Q: What does HSE06 on r2SCAN geometries give for an O atom (bonded to 1 In, 1 Ga and 1 Zn; 4.00 Å from the defect) at interstitial H (charge -1; as a hydroxyl; nearest metals Ga at 2.4 Å, Zn at 2.6 Å, In at 2.8 Å, Ga at 3.1 Å and Zn at 3.3 Å) in amorphous InGaZnO4 (remark: such values missed their lab check; a learned potential made the glass; metals trap two of the electrons, and in HSE06 such forms are almost never as stable as charge +1; includes a lasting rearrangement of the glass)?
A: The ¹⁷O C_Q is 4.76 MHz.